compound & symmetry & case & method & remark & specific surface energy [J/m^2] \\
\hline
Bi$_{4}$(O$_{2}$)F$_{10}$ & P$\bar{1}$, #2 & (1$\bar{1}$0) surface & r2SCAN+rVV10 & - & 0.61 \\
CsTlBa$_{2}$V$_{2}$O$_{8}$ & P3, #143 & (01$\bar{1}$2) surface & r2SCAN & perhaps lowered by a distortion & 0.40 \\
Nb$_{2}$ReB$_{2}$ & P4/mbm, #127 & (221) surface & PBEsol & - & 3.59 \\
ZnGeN2 & I-42d & (116) surface & r2SCAN+rVV10 & may be polar & 2.61 \\
Ni4SiP7 & R3 & (02-21) surface, no spin & r2SCAN & - & 1.26 \\
MgBeS$_{2}$ & Pna2$_{1}$, #33 & (210) surface & r2SCAN & - & 0.56 \\
SiP & Pm & (10-1) surface & r2SCAN & - & 0.67 \\
ZnInSbTe & Pca2$_{1}$, #29 & (110) surface & r2SCAN & - & 0.34 \\